R3m-structured InGaZnO₄ with 4.9×10²⁰ W atoms per cubic centimeter in place of 4% of its In atoms, Ga and Zn on distinct layers, neutral supercell dopants, host r2SCAN lattice constants, 3m site symmetry, SOC neglected | DFT (r2SCAN) (remark: not checked against measurements; dopant states pin the Fermi level, so the carrier count is an estimate) | mean energy of the lowest majority-spin W d level in the conduction band (above the valence band edge): 2.01 eV | bottom of the lowest majority-spin W d level in the conduction band (above the valence band edge): 1.98 eV | top of the lowest majority-spin W d level in the conduction band (above the valence band edge): 2.07 eV | filling of the lowest majority-spin W d level in the conduction band: 100 % | share on W of the lowest majority-spin W d level in the conduction band: 71 %
Zn₂SnO₄ (P₄₁₂₂) with W at 1.5×10²¹ cm⁻³ on 12.5% of Sn sites, periodically repeated neutral dopants, lattice constants fixed at the undoped r2SCAN values, no SOC | DFT (r2SCAN) (remark: not checked against measurements; dopant states pin the Fermi level, so the carrier count is an estimate) | mean energy of the lowest majority-spin W d level in the conduction band (above the valence band edge): 2.55 eV | bottom of the lowest majority-spin W d level in the conduction band (above the valence band edge): 2.37 eV | top of the lowest majority-spin W d level in the conduction band (above the valence band edge): 2.73 eV | filling of the lowest majority-spin W d level in the conduction band: 91 % | share on W of the lowest majority-spin W d level in the conduction band: 72 %
rutile GeO₂ (P42/mnm) with a 2.08% W fraction on the Ge sublattice (7.5×10²⁰ cm⁻³), periodic array of neutral dopants, undoped r2SCAN lattice, site symmetry mmm, no SOC | DFT (r2SCAN) (remark: not checked against measurements; another form is close in energy, and other methods may prefer it; dopant states pin the Fermi level, so the carrier count is an estimate) | mean energy of the lowest majority-spin W d level in the conduction band (above the valence band edge): 2.77 eV | bottom of the lowest majority-spin W d level in the conduction band (above the valence band edge): 2.76 eV | top of the lowest majority-spin W d level in the conduction band (above the valence band edge): 2.78 eV | filling of the lowest majority-spin W d level in the conduction band: 93 % | share on W of the lowest majority-spin W d level in the conduction band: 69 %